Computed values

Crystal & Space group & Case & Theory & Result \\
\hline
BeHg3S2Se2 & Fmm2 & +2% biaxial strain in the (001) plane & vdW-DF-cx & V/N 24.2 Å³/atom \\
TiSi3C4 & P3m1 & - & LDA & electron effective mass m* 1.02 m_0 \\